First-principles data

When Li₅Ge₃ [#193] is calculated with r²SCAN, the hyperbolic bandwidth is 0.00 eV, the metric chroma (C*) is 2, the lightness index L* is 82, the redness (a*) is -1, the color coordinate b* is 1 and the smallest principal plasma frequency ħω_p is 2.50 eV.
When NaPt₃O₆ [#65] is calculated with r²SCAN, the formation energy is -0.86 eV atom⁻¹.
We ran r²SCAN+U on Na₄MgFe₃(PO₄)₄ [#2] and found that its calculated direct band gap is 3.40 eV.
When a (001)-oriented surface of Mg₄Cu₃AgSb₄ [#120] is calculated with r²SCAN+rVV10, the surface energy γ is 0.73 J m-2.